We ran MACE-MPA-0+D3(BJ) (machine-learned potential) on Zr2SSe3 [Cm] and found that its formation energy is -1.4 eV/atom. We ran r2SCAN on a neutral In-on-Mn antisite in tetragonal InMn2LiTe4 [I-42m] (periodic cell with 32 atoms) (remark: doubtful: the moment doesn't fit the electron count, so bands are partly filled on this k-mesh) and found that its net spin moment of the cell is 4.249 μB and its largest spin moment on one atom is 4.327 μB. We ran PBE on B on the C site in Zr2CSn MAX phase [P63/mmc] (1/8 substitution) and found that its density of states within about 0.4 eV of the Fermi level is 0.383 states/eV per atom. We ran GFN1-xTB (tight binding) on neutral interstitial Nb in body-centered cubic Nb (supercell size: 32 atoms, reference: pure elements) and found that its formation energy is 4.4 eV. When trigonal TaSi5C6 [P3m1] is calculated with vdW-DF2, the density of states within about 0.4 eV of the Fermi level is 0.178 states/eV per atom. When the (11-20) trigonal AlCdSrSi2 surface [P3m1] (t_film = 4.3 Å) is calculated with PBE, the mean distance to the nearest neighbour is 2.650 Å, the distance between the film's outermost nuclei is 2.556 Å and the shortest distance between two atoms is 2.480 Å. When a neutral C vacancy (site 1 of 3) in Ta4NbC5 [R-3m] (40-atom cell, from the pure elements) is calculated with r2SCAN (remark: doubtful: it includes the strain energy of another functional's geometry), the formation energy is 0.4 eV. When the (001) surface of tetragonal WSi2 [I4/mmm] (15.7 Å film) is calculated with PBE, the mean distance to the nearest neighbour is 2.584 Å, the distance between the film's outermost nuclei is 14.30 Å and the shortest distance between two atoms is 2.552 Å. We ran PBE on the (010) orthorhombic Ge5Si surface [Imm2] (6.1 Å film with H-terminated surfaces) and found that its ionization energy is 4.8 eV. When a neutral Ge-site vacancy in tetragonal W3Ge2Si4 [I4/mmm] (supercell size: 36 atoms, reference: pure elements) is calculated with PET-OMat-S (machine-learned potential), the formation energy is 1.5 eV. We ran PBE on the (11-20) rhombohedral CuCdSe2 surface [R3m] (t_film = 4.0 Å) and found that its work function is 5.6 eV. We ran r2SCAN on triclinic SnZr2SiO8 [P-1] and found that its hole mass (harmonic mean over directions) is 2.116 m_e. We ran PBE on rhombohedral Si2CGe [R3m] and found that its lattice constant a is 3.558 Å and its lattice constant c is 17.77 Å. We ran PBEsol on N on the O site (next to 2 Mg and 4 Zn) in orthorhombic ordered Mg0.5Zn0.5O [Pmmn] (doped at 1 in 16, biaxially strained by -2% in the (010) plane) and found that its lattice constant a is 2.948 Å, its lattice constant b is 4.320 Å, its lattice constant c is 5.867 Å, its mean distance from the doped site to its 6 nearest neighbours is 2.083 Å and its change in volume per atom is -0.059 %. We ran WC on trigonal Hg3PbCd2S3Se3 [P31m] and found that its mean electron effective mass is 0.07 m_e. We ran vdW-DF2 on a sheet of Ga2TeSe [R3m] (3 layers) (remark: doubtful) and found that its ionization energy is 4.4 eV. We ran PBE on In substituting for Sn in γ-SnF2 [P41212] (12.5% In) and found that its calculated widest gap near the Fermi level is 1.472 eV and its calculated gap between filled and empty levels is 0.410 eV. We ran LDA on the (010) orthorhombic CuNbZrLi surface [Pmm2] (t_film = 19.5 Å) and found that its calculated band gap is 0.0 eV. We ran PBE on tetragonal MgCaH4 [I41md] and found that its volume is 13 Å³/atom. We ran PBE on the (11-20) surface of Si3GeSn2 [P3m1] (8.4 Å film, hydrogen-capped) and found that its ionization energy is 4.7 eV. We ran PBE+D4 on a (11-20) film of KCaCO3F (about 8 Å thick) and found that its ionization energy is 5.7 eV. We ran PW91 on Cr on the vanadium site in V2CP MAX phase [P63/mmc] (25% Cr doping) and found that its density of states within about 0.4 eV of the Fermi level is 0.698 states/eV per atom. We ran r2SCAN+SOC on orthorhombic NbTaAsP [Imm2] (remark: doubtful: it includes the strain energy of another functional's geometry) and found that its formation energy is -0.9 eV/atom. We ran r2SCAN on a nanosheet of C2P2Te and found that its work function is 5.3 eV.